Within r²SCAN, Fe2Mn4Si5Ge (space group Imm2, orthorhombic) is found to have a formation energy of -0.18 eV/atom. Within HSE, Nb2LuLaS8 (space group I-4, tetragonal) (remark: doubtful: it includes the strain energy of another functional's geometry) is found to have a ΔE_mix vs. I41/a LaNbS4 and I41/a LuNbS4 of 9.196 meV atom⁻¹. Within HSE06+D3(BJ), AsOBr (space group P4/nmm, tetragonal) (constrained to the SbOBr lattice) is found to have a calculated band-gap energy of 1.68 eV. Within PET-OMat-S (machine-learned potential), SnGeSi4 (space group Imm2, orthorhombic) is found to have an average volume per atom of 23.2 Å^3/atom.